First-principles data

| Compound | Symmetry | System | Functional | avg. surface energy γs [J/m2] | Mean surface stress (fxx + fyy)/2 (tension positive) [N/m] |
|---|---|---|---|---|---|
| Sr2FeO4 | I4/mmm | (101) surface, ending in FeO over O and, on the other side, ending in O over Sr | r²SCAN | 1.39 | 0.2 |